{"formula": "Cd3S2Se", "sg": "Fdd2, orthorhombic", "case": "(010)-oriented surface, thickness t = 18.8 Å", "xc": "Stillinger-Weber (force field)", "specific surface energy [J/m^2]": 0.86}
{"formula": "CaLa2Ru", "sg": "C2/m, monoclinic", "case": "(100)-oriented surface, thickness t = 12.6 Å", "xc": "r²SCAN", "specific surface energy [J/m^2]": 0.44}
{"formula": "LaTiAlGe2", "sg": "I-4m2", "case": "(100) surface, 4.1 Å film", "xc": "r²SCAN", "specific surface energy [J/m^2]": 1.27}
{"formula": "LaFeSi3", "sg": "I4mm, tetragonal", "case": "(100)-oriented surface, thickness t = 8.3 Å", "xc": "r²SCAN", "remark": "doubtful: the cells may be in different spin or electronic states, so their differences needn't come from the stated change", "specific surface energy [J/m^2]": 1.36}
{"formula": "Mo2GaB", "sg": "P63/mmc, hexagonal", "case": "(11-20)-oriented surface, thickness t = 7.7 Å", "xc": "LDA", "remark": "doubtful: it includes the strain energy of another functional's geometry", "specific surface energy [J/m^2]": 3.23}
{"formula": "BaNi3", "sg": "P63/mmc", "case": "(11-20) surface, 10.2 Å film", "xc": "GGA-PBEsol", "specific surface energy [J/m^2]": 1.33}
{"formula": "LaY4Al2", "sg": "R-3m, rhombohedral", "case": "(11-20)-oriented surface, thickness t = 8.0 Å", "xc": "HSE06", "remark": "doubtful: it includes the strain energy of another functional's geometry", "specific surface energy [J/m^2]": 1.07}
{"formula": "LaCoNiP2", "sg": "I-4m2, tetragonal", "case": "(100)-oriented surface, thickness t = 3.8 Å", "xc": "r2SCAN+rVV10", "remark": "doubtful: it includes the strain energy of another functional's geometry", "specific surface energy [J/m^2]": 1.47}